Simulation summary

trigonal TmCuSe$_{2}$ [P3m1]
functional: r2SCANh
remark: 4f levels left out
theoretical electronic band gap: 2.05 eV

rhombohedral ordered Sn$_{0.125}$Ge$_{0.875}$Te [R3m]
functional: hybrid DFT (HSE06)
theoretical electronic band gap: 0.55 eV

orthorhombic CsH$_{2}$PO$_{2}$ (cesium hypophosphite) [Pnma]
functional: hybrid DFT (HSE06)
theoretical electronic band gap: 6.75 eV

monoclinic CrAsSe$_{3}$ [C2/m]
functional: r2SCAN+rVV10
theoretical electronic band gap: 0.19 eV